Calculated properties

When kawazulite (Bi2SeTe2) (uniaxially strained by -1.5% along [1-100]) is calculated with optB86b-vdW, the strain energy per atom is 1.206 meV/atom and the σ (uniaxial, tension positive) is -0.774 GPa.
When AlCuSe4Sn (space group I-4) (-1% equibiaxial strain in (001)) is calculated with LAK, the strain energy per atom is 1.082 meV/atom and the average in-plane stress (σxx + σyy)/2 (tensile > 0) is -0.571 GPa.
When Hf2PtV (space group P4/mmm) is calculated with r2SCAN, the DOS near EF (about ±0.2 eV) is 0.980 states/eV per atom, the mean Fermi speed is 3.748 10⁵ m/s, the free-carrier plasma energy averaged over all directions is 5.092 eV, the Drude ħω_p (ab-plane component) is 5.573 eV, the Drude ħω_p (c-axis component) is 3.957 eV and the bulk resistivity × MFP, directional mean is 8.462 10⁻¹⁶ Ω m².
When BaCa3S4 (space group P4/mmm) is calculated with PBEsol, the modulus of rigidity (Hill average) is 34.24 GPa, the Young's modulus (Voigt–Reuss–Hill average) is 85.13 GPa, the elastic modulus C11 is 97.13 GPa, the elastic modulus C12 is 46.87 GPa and the elastic modulus C13 is 20.95 GPa.
We ran r2SCAN on AlMo2O8Tl (space group P-3m1) and found that its min. optical phonon freq. at Γ (imag. as negative) is -27.71 cm⁻¹.
We ran HSE06 on Ge2Si3Sn (space group I-4m2) and found that its enthalpy of formation is 0.07 eV atom⁻¹.
We ran r2SCAN on IrLiNbTl (space group F-43m) and found that its mass density is 12.69 g/cm3, its average nearest-neighbor distance ⟨dNN⟩ is 2.763 Å, its lattice constant a is 6.381 Å and its average Tl-site bond length (8 nearest neighbors) is 2.763 Å.
We ran LDA on Mg2ZnIn (space group Cmmm) (remark: doubtful) and found that its DOS near EF (about ±0.2 eV) is 0.333 states/eV per atom.
We ran r2SCAN+D3(BJ) on Cl2Se2Zr (space group P-1) and found that its mean atomic volume is 25.5 A^3/atom.
When FeSbV (space group P63/mmc) (uniaxially strained by +1.5% along [1-100]) is calculated with PBEsol (remark: doubtful), the spin polarization ratio near the Fermi energy is 10.75 % and the largest on-site spin moment is 0.309 Bohr magnetons.
When KAgSe (space group Cmcm) is calculated with PBEsol (remark: without LO-TO splitting), the highest optical phonon frequency at Γ is 251 cm⁻¹.
When Ti2Hf2CN3 (space group Imm2) is calculated with OFR2, the DOS near EF (about ±0.2 eV) is 0.329 states/eV per atom.
We ran r2SCAN on SrCuZn2In (space group Imm2) (on the lattice of SrAgZn2In) and found that its electron-phonon coupling constant λ is 0.620 and its mean free path le of conduction electrons at 300 K is 5.920 nm.
When Co2RuW (space group P4/mmm) is calculated with PBEsol, the bulk modulus K is 317 GPa.
We ran r2SCAN on HfVSn (space group I4/mmm) and found that its lattice constant a is 3.927 Å, its unit cell dimension c is 14.91 Å, its mass density is 10.06 g/cm3, its average nearest-neighbor distance ⟨dNN⟩ is 2.789 Å and its Hf–neighbour distance averaged over the 5 closest atoms is 2.867 Å.
We ran PBEsol on AlO6Pb2Ta (space group P4/mmm) and found that its hole effective mass mh* harmonically averaged over directions is 0.459 m_0, its modulus of rigidity (Hill average) is 110.0 GPa, its Young's modulus (Voigt–Reuss–Hill average) is 276.7 GPa, its elastic modulus C11 is 362.7 GPa and its elastic modulus C12 is 111.6 GPa.
When InAu2Sb (space group Pm) is calculated with HSE06 (remark: doubtful: it relaxed to a cell whose proportions differ from the given one's by over 8%; without LO-TO splitting), the highest optical phonon frequency at Γ is 140 cm⁻¹.
When AgBr3INa3 (space group Pm-3m) is calculated with PBE0, the mean atomic volume is 27.9 A^3/atom.
We ran r2SCAN on Cu4Ge3SiZr2 (space group Amm2) and found that its Ge–neighbour distance averaged over the 5 closest atoms is 2.394 Å.
We ran OFR2 on As3Cd2Cs4Mg2P (space group Fmm2) and found that its theoretical smallest valence-to-conduction band gap at the same k-point is 0.929 eV.
We ran MS-PBEl on AgAuLaMg (space group R3m) and found that its enthalpy of formation is -0.58 eV atom⁻¹.
When InMo3 (space group P4/mmm) is calculated with SOGGA, the θD from the mean sound velocity is 370.1 K.
We ran PBEsol on AlGa7 (space group P-6m2) and found that its DOS near EF (about ±0.2 eV) is 0.389 states/eV per atom.
When As4HgIn4O (space group R3m) is calculated with PBEsol (remark: without LO-TO splitting), the highest optical phonon frequency at Γ is 504 cm⁻¹.
When La3MgY2 (space group P4/mmm) (uniaxially strained by +0.75% along [110]) is calculated with PBEsol, the mean atomic volume is 32.0 A^3/atom.
We ran r2SCAN on geikielite (MgO3Ti) and found that its min. optical phonon freq. at Γ (imag. as negative) is 226.7 cm⁻¹, its ⟨ε∞⟩ is 4.385, its zero-frequency electronic refractive index (directional average) is 2.094 and its optical anisotropy Δn (ne − no) is -0.272. As measured, it has a refractive index of 2.19 (geikielite (hexagonal), mean index).
When ScNbS4 (space group P2/c) is calculated with PET-MAD-S 1.6 (machine-learned potential), the modulus of rigidity (Hill average) is 29.21 GPa, the Young's modulus (Voigt–Reuss–Hill average) is 78.26 GPa, the polycrystalline Poisson's ratio ν (Hill average) is 0.339, the longitudinal sound velocity vl (polycrystalline) is 5.740 km s⁻¹, the aggregate shear-wave velocity VS is 2.830 km s⁻¹ and the θD from the mean sound velocity is 347.4 K.
When Hf2Ru6Sc3Zr (space group Immm) is calculated with r2SCAN+rVV10, the DOS near EF (about ±0.4 eV) is 0.479 states/eV per atom and the mixing enthalpy with respect to Fm-3m ScZrRu2 and Fm-3m ScHfRu2 is -0.020 meV/atom.
When Ag2LiPdZr8 (space group I4/mmm) is calculated with r2SCAN+D3(BJ)-ATM, the mean atomic volume is 20.6 A^3/atom.
When TiW2 (space group Fd-3m) is calculated with PBEsol+DMFT, the largest screened d-shell local moment in the paramagnetic phase is 0.000 Bohr magnetons, the maximum equal-time d-shell moment is 1.592 Bohr magnetons and the quasiparticle mass enhancement is 1.065.
We ran r2SCAN+D4 on AsSeCl (space group P3m1) and found that its enthalpy of formation is -0.43 eV atom⁻¹.
We ran HISS on CsCu4S3 (space group P4/mmm) (remark: doubtful: the average over energy may be far from the value at the Fermi level itself, and can even change the other way) and found that its DOS near EF (about ±0.2 eV) is 0.344 states/eV per atom.